Calculated properties

DFT-r2SCAN run on hexagonal Y₂Fe₅Ni₃B₂ (space group P6mm, No. 183) finished: net magnetization = 0.00 μB per atom
r²SCAN+rVV10 run on tetragonal Tl₂Cu₂TiS₄ (space group P4₂/mcm, No. 132) finished: net magnetization = 0.00 μB per atom
r²SCAN+rVV10 run on La2OsI2 (space group P-3m1) finished: net magnetization = 0.00 μB per atom
r²SCAN+rVV10 run on RbCuCrF6 (space group Pnma) (remark: the magnetic order is undecided) finished: net magnetization = 0.00 μB per atom
DFT-PBE run on O'3-NaNiO₂ finished: net magnetization = 0.00 μB per atom
DFT-PBE run on TlTaCl6 (space group P-31c) finished: net magnetization = 0.00 μB per atom
r²SCAN+rVV10 run on trigonal TlLuO₂ (space group P3̄m1, No. 164) finished: net magnetization = 0.00 μB per atom
r²SCANh run on K2AgF6 (space group I4/mmm) finished: net magnetization = 0.00 μB per atom
DFT-r2SCAN run on orthorhombic LiMn₂O₃ (space group Cmc2₁, No. 36) finished: net magnetization = 0.00 μB per atom
DFT-r2SCAN run on MgBeGe (space group P4/nmm) finished: net magnetization = 0.00 μB per atom
vdW-DF-cx run on trigonal LaRuI (space group P3̄m1, No. 164) finished: net magnetization = 0.00 μB per atom
DFT-r2SCAN run on tetragonal Pd₂Th₃O₈ (space group I4/mmm, No. 139) finished: net magnetization = 0.00 μB per atom